Calculated properties

Nb₈C₃N₂ in C2/m was studied in r²SCAN, where its Nb 4d electron count per atom (filled states) equals 3.9, its occupied Nb 4d band center relative to the Fermi level equals -3.09 eV, its C 2p electron count per atom (filled states) equals 3.2, its occupied C 2p band center relative to the Fermi level equals -4.45 eV, its N 2p electron count per atom (filled states) equals 4.0 and its occupied N 2p band center relative to the Fermi level equals -5.88 eV.
Sr₂Au₂Al in C2/m was studied in r²SCAN, where its Au 5d electron count per atom (filled states) equals 9.8, its occupied Au 5d band center relative to the Fermi level equals -4.90 eV, its Al 3p electron count per atom (filled states) equals 2.7 and its occupied Al 3p band center relative to the Fermi level equals -2.64 eV.
Within r²SCAN, Sc₄Rh₅Zn in P4/mmm is found to have a Sc 3d electron count per atom (filled states) of 1.8, an occupied Sc 3d band center relative to the Fermi level of -2.55 eV, a Rh 4d electron count per atom (filled states) of 8.5, an occupied Rh 4d band center relative to the Fermi level of -2.65 eV, a Zn 3d electron count per atom (filled states) of 10 and an occupied Zn 3d band center relative to the Fermi level of -7.06 eV.
Within r2SCAN+U, PaV₃O₆ in R3 is found to have a Pa 6d electron count per atom (filled states) of 1.6, a Pa 6d-band center vs. VBM (occupied states) of -5.86 eV, a Pa 5f electron count per atom (filled states) of 1.6, a Pa 5f-band center vs. VBM (occupied states) of -3.65 eV, a V 3d electron count per atom (filled states) of 3.3 and a V 3d-band center vs. VBM (occupied states) of -1.84 eV.
Within r²SCAN, BaCu₂As₂ in P4/mmm is found to have a Ba 5p electron count per atom (filled states) of 6.0, an occupied Ba 5p band center relative to the Fermi level of -14.21 eV, a Cu 3d electron count per atom (filled states) of 9.7, an occupied Cu 3d band center relative to the Fermi level of -3.62 eV, an As 4s electron count per atom (filled states) of 1.8 and an occupied As 4s band center relative to the Fermi level of -11.47 eV.
Within r²SCAN, Rb3Pa2H2O5 in I4/mmm is found to have a Rb 4p electron count per atom (filled states) of 5.9, an occupied Rb 4p band center relative to the Fermi level of -13.05 eV, a Pa 6d electron count per atom (filled states) of 1.6, an occupied Pa 6d band center relative to the Fermi level of -5.83 eV, a Pa 5f electron count per atom (filled states) of 1.7 and an occupied Pa 5f band center relative to the Fermi level of -3.33 eV.
La₄Pd₃Ga in Pmm2 was studied in r²SCAN, where its La 5d electron count per atom (filled states) equals 2.1, its occupied La 5d band center relative to the Fermi level equals -1.98 eV, its La 4f electron count per atom (filled states) equals 0.2, its occupied La 4f band center relative to the Fermi level equals -1.91 eV, its Pd 4d electron count per atom (filled states) equals 9.2 and its occupied Pd 4d band center relative to the Fermi level equals -3.35 eV.
Cu₃PuSe₃ in R3̄ was studied in r²SCAN, where its Cu 3d electron count per atom (filled states) equals 9.8, its Cu 3d-band center vs. VBM (occupied states) equals -2.58 eV, its Pu 6d electron count per atom (filled states) equals 2.2, its Pu 5f electron count per atom (filled states) equals 5.4, its Pu 5f-band center vs. VBM (occupied states) equals -1.14 eV and its Se 4p electron count per atom (filled states) equals 4.7.
Sc₄SnBiO in Cmcm was studied in r²SCAN, where its Bi 6s electron count per atom (filled states) equals 1.6, its occupied Bi 6s band center relative to the Fermi level equals -11.89 eV, its Bi 6p electron count per atom (filled states) equals 4.0, its occupied Bi 6p band center relative to the Fermi level equals -3.43 eV, its O 2p electron count per atom (filled states) equals 4.9 and its occupied O 2p band center relative to the Fermi level equals -6.59 eV.
Within r²SCAN, AgZn₂F₆ in P4₂/mnm is found to have an Ag 4d electron count per atom (filled states) of 9.3, an Ag 4d-band center vs. VBM (occupied states) of -2.37 eV, a Zn 3d electron count per atom (filled states) of 9.9, a Zn 3d-band center vs. VBM (occupied states) of -3.66 eV, a F 2p electron count per atom (filled states) of 5.7 and a F 2p-band center vs. VBM (occupied states) of -3.42 eV.
Within r2SCAN+rVV10, Cs₂In₂Br₅ in Ima2 is found to have a Cs 5p electron count per atom (filled states) of 6.0, an occupied Cs 5p band center relative to the Fermi level of -9.42 eV, an In 5s electron count per atom (filled states) of 1.6, an occupied In 5s band center relative to the Fermi level of -4.37 eV, an In 5p electron count per atom (filled states) of 1.2 and a Br 4p electron count per atom (filled states) of 5.5.
Within r2SCAN+rVV10, Rb₅AgPoO₂ in P4/mmm is found to have an O 2p electron count per atom (filled states) of 5.3 and an O 2p-band center vs. VBM (occupied states) of -1.31 eV.